| formula | system | method | remark | thermochemical threshold at 0 K [eV] |
|---|---|---|---|---|
| electron-attachment-induced cleavage of vapor-phase SnF₂Br₂ into neutral SnFBr₂ and the atomic fluorine anion | - | ωB97M-V//ωB97X-D3(BJ) | not checked against measurements | 1.21 |
| gas-phase dissociative ionization e⁻ + Mo(cod)(CO)3 → Mo(cod)(CO)2 + CO⁺ + 2 e⁻ | cod: 1,5-cyclooctadiene | B2GP-PLYP-D3(BJ)//ωB97X-D3(BJ) | not checked against measurements | 16.06 |
| gas-phase dissociative electron attachment e⁻ + MeNO2 → CH2NO2 + H⁻ | parent molecule: nitromethane | r2SCAN-D4//ωB97X-D3(BJ) | not checked against measurements | 3.36 |
| gas-phase dissociative ionization e⁻ + GeH2(thf) → GeH2 + THF⁺ + 2 e⁻ | thf: tetrahydrofuran | r2SCAN-D4//ωB97X-D3(BJ) | not checked against measurements | 9.76 |
| ZrF₃(OH₂)⁻ formation by electron attachment to gas-phase ZrF₄(OH₂) with loss of a neutral fluorine atom | - | r2SCAN-D4//ωB97X-D3(BJ) | not checked against measurements | 6.11 |
| the gas-phase dissociative electron attachment e⁻ + SnMe3(NHMe) → SnMe2(NHMe)⁻ + CH3 | - | B2GP-PLYP-D3(BJ)//ωB97X-D3(BJ) | not checked against measurements | 1.15 |
| electron-impact fragmentation of B₂(OH)₄ gas into the positive ion HOBB(OH)₂⁺ and the negative ion OH⁻ | parent molecule: tetrahydroxydiboron | B2GP-PLYP-D3(BJ)//ωB97X-D3(BJ) | not checked against measurements; a structure keeps a stray imaginary mode | 10.63 |
| the gas-phase dissociative ionization e⁻ + SiMe2(SiH3) → SiMe(SiH3)⁺ + CH3 + 2 e⁻ | - | r2SCAN-D4//ωB97X-D3(BJ) | not checked against measurements | 10.43 |
| the gas-phase dissociative ionization e⁻ + In(allyl)Me → In(allyl)⁺ + CH3 + 2 e⁻ | - | CCSD(T)//ωB97X-D3(BJ) | not checked against measurements | 7.73 |
| the gas-phase dissociative ionization e⁻ + WHF3 → WF3⁺ + H + 2 e⁻ | - | CCSD(T)//ωB97X-D3(BJ) | not checked against measurements; a ground state's spin is unsure | 11.34 |
| gas-phase dissociative ionization e⁻ + GaHMeCl → GaHMe⁺ + Cl + 2 e⁻ | - | B2GP-PLYP-D3(BJ)//ωB97X-D3(BJ) | not checked against measurements | 11.00 |
| the gas-phase dissociative electron attachment e⁻ + GaH(OMe)2 → Ga(OMe)2⁻ + H | - | B2GP-PLYP-D3(BJ)//ωB97X-D3(BJ) | not checked against measurements | 1.19 |
| gas-phase dissociative ionization e⁻ + AlMeCl → AlMe⁺ + Cl + 2 e⁻ | - | CCSD(T)//ωB97X-D3(BJ) | not checked against measurements | 11.40 |
| electron-attachment-induced cleavage of vapor-phase BFCl into neutral BF and the atomic chlorine anion | - | r2SCAN-D4//ωB97X-D3(BJ) | not checked against measurements | -0.27 |
| electron-attachment-induced cleavage of vapor-phase CHF₂CF₂CHF₂ into neutral CHF₂CF₂CF₂ and the atomic hydrogen anion | parent molecule: 1,1,2,2,3,3-hexafluoropropane | PBE0-D3(BJ)//ωB97X-D3(BJ) | not checked against measurements | 3.56 |
| electron-attachment-induced cleavage of vapor-phase SeO₂Br₂ into neutral SeOBr₂ and the atomic oxygen anion | - | r2SCAN-D4//ωB97X-D3(BJ) | not checked against measurements | 0.86 |
| gas-phase electron-impact dissociative ionization Ag(OH) + e⁻ → OH⁺ + Ag + 2e⁻ | - | ωB97M-V//ωB97X-D3(BJ) | not checked against measurements | 15.42 |
| EI fragmentation SiH₃OO + e⁻ → [SiH₃]⁺ + O₂ + 2e⁻ (gas phase) | parent molecule: silylperoxyl radical | ωB97M-V//ωB97X-D3(BJ) | not checked against measurements | 10.11 |
| electron-attachment-induced cleavage of vapor-phase WOCl₄ into neutral WCl₄ and the atomic oxygen anion | - | CCSD(T)//ωB97X-D3(BJ) | not checked against measurements; some of this molecule's thresholds have a large triples correction | 4.80 |
| the gas-phase ion-pair formation e⁻ + BeF → Be⁺ + F⁻ + e⁻ | - | ωB97M-V//ωB97X-D3(BJ) | not checked against measurements; unsure, as CCSD(T) disagrees | 11.37 |
| electron-induced fragmentation of gas-phase SbCl into Cl⁺, a neutral antimony atom and 2 outgoing electrons | - | PBE0-D3(BJ)//ωB97X-D3(BJ) | not checked against measurements | 16.15 |
| reaction Se(CF₃)(g) + e⁻ → Se⁺(g) + CF₃(g) + 2e⁻ | - | B2GP-PLYP-D3(BJ)//ωB97X-D3(BJ) | not checked against measurements | 12.15 |
| gas-phase dissociative electron attachment e⁻ + Rh(hfac)(C2H4) → Rh(hfac)⁻ + C2H4 | hfac: hexafluoroacetylacetonato | r2SCAN-D4//ωB97X-D3(BJ) | not checked against measurements | 0.12 |
| EI fragmentation GeO(OH) + e⁻ → [OH]⁺ + GeO + 2e⁻ (gas phase) | - | ωB97M-V//ωB97X-D3(BJ) | not checked against measurements | 14.59 |
| gas-phase ion-pair formation e⁻ + SiH2(NCMe) → SiH(NCMe)⁺ + H⁻ + e⁻ | NCMe: acetonitrile | ωB97M-V//ωB97X-D3(BJ) | not checked against measurements | 8.44 |
| electron-induced loss of a singly charged bromine cation from gas-phase MnBr(CO)₃ leaving neutral Mn(CO)₃ and 2 free electrons | - | B2GP-PLYP-D3(BJ)//ωB97X-D3(BJ) | not checked against measurements; spin-contaminated | 16.06 |
| the gas-phase ion-pair formation e⁻ + CF2=CFCH=CH2 → C2F3⁻ + C2H3⁺ + e⁻ | parent molecule: 1,1,2-trifluoro-1,3-butadiene | CCSD(T)//ωB97X-D3(BJ) | not checked against measurements | 11.57 |
| gas-phase ion-pair formation e⁻ + SnMe3(NHMe) → SnMe2(NHMe)⁺ + CH3⁻ + e⁻ | - | r2SCAN-D4//ωB97X-D3(BJ) | not checked against measurements | 8.78 |
| GeF₂(OH)⁻ formation by electron attachment to gas-phase GeF₃(OH) with loss of a neutral fluorine atom | - | CCSD(T)//ωB97X-D3(BJ) | not checked against measurements | 2.15 |
| gas-phase dissociative ionization e⁻ + AlCl(OMe) → Al(OMe)⁺ + Cl + 2 e⁻ | - | PBE0-D3(BJ)//ωB97X-D3(BJ) | not checked against measurements | 11.74 |
| the gas-phase dissociative ionization e⁻ + Ta(NtBu)(NH2)3 → Ta(NtBu)(NH2)2 + NH2⁺ + 2 e⁻ | - | B2GP-PLYP-D3(BJ)//ωB97X-D3(BJ) | not checked against measurements | 15.55 |
| electron ionization of gaseous FeBr with loss of a neutral bromine atom to leave Fe⁺ + 2e⁻ | - | PBE0-D3(BJ)//ωB97X-D3(BJ) | not checked against measurements; includes a large, rough spin-orbit shift; a ground state's spin is unsure | 10.76 |